## amorphous SiO2 with 4.1 OH/nm², band of the O-H stretch of hydrogen-bonded OH bonded to Si (one mode per cell) at the reacting site after the step O-H* + O-SiCl3* → (O)2SiCl2* + HCl (earlier: SiCl4 binds at O-H and loses Cl as HCl), computational cell 1.5 nm² in area
r2SCAN+rVV10 results
remark: not checked against measurements; one small patch, and a learned potential made the glass; the product may have lower forms
integrated IR absorption intensity per cell, polarised along the surface normal: 4.5 km/mol

## (2×1)-reconstructed Si(100) surface with each dimer atom capped by a single H, band of the bend of SiH bonded to three Si (4 modes per cell) at the reacting site before the step Si-H* + HfBr4 → Si-HfBr3* + HBr, computational cell 1.2 nm² in area
GGA-PBEsol results
remark: not checked against measurements
integrated IR absorption intensity per cell, polarised along the surface normal: 0.3 km/mol

## amorphous Si3N4 with 4.3 NH2 and 4.3 NH per nm², band of the N-H stretch of NH bonded to two Si (2 modes per cell), 1.2 nm² cell
GGA-PBEsol results
remark: not checked against measurements; one small patch, and a learned potential made the glass; rough, from few k-points
infrared intensity per cell, sum of the two in-plane polarizations: 5.7 km/mol